Calculated properties

r²SCAN gives Nb0.5Hf0.25La0.25Ox glass (remark: a learned potential made the glass) a static dielectric constant of 23.3. r²SCAN predicts that SiAlSrOx glass (Si:Al:Sr = 79:13:8) (remark: a learned potential made the glass) has a static dielectric constant of 5.07. r²SCAN predicts that Ge–Se glass (18 at.% Ge and 82 at.% Se) (remark: a learned potential made the glass) has a static dielectric constant of 7.65. r²SCAN gives Hf-Si-O-N glass (cation ratio Hf:Si = 95:5, N/(N+O) = 0.5) (remark: a learned potential made the glass) a static dielectric constant of 25.3. r²SCAN gives Si0.36B0.3N0.34:H glass (50 at.% H, 2.153 g/cc) (remark: a learned potential made the glass) a static dielectric constant of 8.47. r²SCAN predicts that Si-B-O-N glass (cation ratio Si:B = 69:31, N/(N+O) = 0.15) (remark: a learned potential made the glass) has a static dielectric constant of 3.83. r²SCAN gives HfTiZrOx glass (Hf:Ti:Zr = 50:42:8) (remark: a learned potential made the glass) a static dielectric constant of 21.8. r²SCAN predicts that Ag–Te–Se glass (5 at.% Ag, 40 at.% Te and 55 at.% Se) (remark: a learned potential made the glass) has a static dielectric constant of 29.0.